DFT results

decomposition of surface-bound Ru(CH₂CHCHCH₂) to surface-bound Ru(CH₂CHCHCH) and hydrogen adatom on Ru(101̄1) by rev-vdW-DF2 → d(C–H) at the transition state for the bond being cleaved 1.52 Å, ν_imag of the transition state (magnitude, slab frozen) 906 cm⁻¹, net Bader charge of the adsorbate at the transition state -0.35 e, ZPE(TS) − ZPE(reactant state) -0.18 eV